Rb5RhSO2 (space group P4/mmm) by r2SCAN → elastic constant C44 7.85 GPa, largest spin moment on one atom 1.406 μB, Poisson's ratio (Hill average) 0.303, longitudinal speed of sound in a polycrystal 3.320 km/s, transverse speed of sound in a polycrystal 1.764 km/s, elastic Debye temperature 185.6 K